Calculated properties

According to DFT (r2SCAN), a vacant Al site near the interface of SiO2 on both polar faces of Al0.25Ga0.75N (depth 5.9 Å into Al0.25Ga0.75N from interface 1 (metal-face Al0.25Ga0.75N(0001)/SiO2 interface), bonded to 4 N) (remark: one site in one model; not converged with the cell's size; an unsure charge correction; a broken-symmetry spin state; the same calculation in HSE06 missed its lab check) has an effective correlation energy U (charge -1) of 0.55 eV.
At the DFT (r2SCAN) level, Ca on Ga's site next to P on N's site in wurtzite GaN (P63mc) (net spin 1 μB at charge 0 and 0 μB at charge -1) (remark: the pair isn't bound at some charges; such values missed their lab check) shows a relaxation energy (charge 0, from the geometry of charge -1) of 0.39 eV, a Huang Rhys factor (charge 0, from the geometry of charge -1) of 12, an effective phonon energy (charge 0, along the 0/-1 configuration coordinate) of 25 meV, a relaxation energy (charge -1, from the geometry of charge 0) of 0.50 eV, a Huang Rhys factor (charge -1, from the geometry of charge 0) of 15 and an effective phonon energy (charge -1, along the 0/-1 configuration coordinate) of 27 meV.